First-principles data

| formula | space group | case | theory | result |
|---|---|---|---|---|
| monoclinic K$_{2}$PbSSe | P2$_{1}$/m | (010) slab, 10.8 Å film | PET-OMat-S (machine-learned potential) | surface formation energy 0.20 J/m2 |
| Hf3SiC | Cmcm | (110) surface, 6.5 Å film | DFT (PBEsol) | vacuum work function 3.47 eV |